{"compound": "Ag1 Cl5 F1 Sn1 Tl1", "space_group": "#1", "method": "HSE06", "calculated band-gap energy [eV]": 3.74}
{"compound": "Cd4Zn2STe5", "space_group": "P3m1", "method": "Stillinger-Weber (force field)", "frequency of the lowest Γ-point optical mode (negative values denote imaginary frequencies) [cm^-1]": 26.73}
{"compound": "AgAcPb2Se4", "space_group": "I4/mmm", "method": "TASK", "hole effective mass (harmonic mean over directions) [m_e]": 0.355}
{"compound": "HfSn2GeO8", "space_group": "Cmm2", "method": "r2SCAN", "volume [Å³/atom]": 11.5}
{"compound": "La1 P2 Ru2", "space_group": "#139", "method": "PBEsol", "remark": "without LO-TO splitting", "highest optical phonon frequency at Γ [cm^-1]": 388}
{"compound": "BaZn2Al3", "space_group": "P6/mmm", "method": "PET-OMAD-S (machine-learned potential)", "formation energy [eV per atom]": -0.22}
{"compound": "K1 Se2 Y1", "space_group": "#164", "method": "HSE06", "ρ [g cm⁻³]": 4.024, "mean distance to the closest neighbouring atom [Å]": 3.001, "length of lattice vector a [Å]": 4.160, "c [Å]": 7.872, "average of the 6 shortest interatomic distances from the K site [Å]": 3.355}
{"compound": "Cr1 Ru4 Ta3", "space_group": "#229", "system": "on the lattice of V3CrRu4", "method": "r2SCAN", "magnetic moment [Bohr magnetons per atom]": 0.48}